According to r2SCAN+D3(BJ), C3H6N2S in No. 14 (at p = 0.5 GPa) (remark: without LO-TO splitting) has an ω_max(Γ) of 3539 cm^-1. At the PBEsol level, CsHTe in P21/m (remark: without LO-TO splitting) shows an ω_max(Γ) of 2006 cm^-1. According to r²SCAN, Fe2CoPdNi4 in P4/mmm (remark: without LO-TO splitting) has an ω_max(Γ) of 270 cm^-1. According to MACE-MPA-0 (machine-learned potential), NbCo3Ni2 in P4/mmm (remark: without LO-TO splitting) has an ω_max(Γ) of 242 cm^-1. At the EAM (force field) level, W2Mo2Ni intermetallic in No. 1 (remark: without LO-TO splitting) shows an ω_max(Γ) of 248 cm^-1. According to PET-OMat-S (machine-learned potential), BaIrCu2 intermetallic in No. 166 (remark: without LO-TO splitting) has an ω_max(Γ) of 216 cm^-1. At the PET-OMat-S (machine-learned potential) level, MgCoCl3I in No. 1 (remark: without LO-TO splitting) shows an ω_max(Γ) of 331 cm^-1. At the MACE-MPA-0 (machine-learned potential) level, Co9AuSn2 intermetallic in No. 164 (remark: without LO-TO splitting) shows an ω_max(Γ) of 219 cm^-1. At the PET-OMat-S (machine-learned potential) level, Hg2Zn5S5Se2 in R3m (remark: without LO-TO splitting) shows an ω_max(Γ) of 316 cm^-1. At the MACE-MPA-0 (machine-learned potential) level, Ni6FeCo5 intermetallic in No. 71 (remark: without LO-TO splitting) shows an ω_max(Γ) of 246 cm^-1. At the PET-MAD-S 1.6+D3(BJ) (machine-learned potential) level, C10H10F6BrN2P in No. 12 (remark: without LO-TO splitting) shows an ω_max(Γ) of 3228 cm^-1. According to MACE-MPA-0 (machine-learned potential), Ba2ScAuS6 in Fm-3m (remark: without LO-TO splitting) has an ω_max(Γ) of 358 cm^-1. At the SevenNet-l3i5 (machine-learned potential) level, LiNi3C in Pm-3m (remark: without LO-TO splitting) shows an ω_max(Γ) of 648 cm^-1. According to PBEsol, Ba5CuZn4 intermetallic in No. 123 (remark: without LO-TO splitting) has an ω_max(Γ) of 106 cm^-1. At the PET-OMat-S (machine-learned potential) level, AgAuCu3In intermetallic in No. 156 (remark: without LO-TO splitting) shows an ω_max(Γ) of 179 cm^-1. According to SevenNet-l3i5 (machine-learned potential), the gallium zirconium oxide Ga2ZrO5 in No. 63 (remark: without LO-TO splitting) has an ω_max(Γ) of 754 cm^-1.